Computed values

W (110), bare, dichlorobis(cyclopentadienyl)hafnium adsorbed on a full inhibitor layer of butanethiol (bound by BuSH → C4H9* + S* + ½ H2; 2.7 per nm²), less one molecule per cell,, 1.48 nm² cell by r²SCAN+rVV10 (remark: the inhibitors move aside, over an unknown barrier) => shortest distance from the molecule's Cl to the surface's W 2.65 Å, h(Hf) of the precursor above the uppermost heavy atom of the unperturbed layer -0.1 Å, net Bader charge of the adsorbed molecule -0.20 e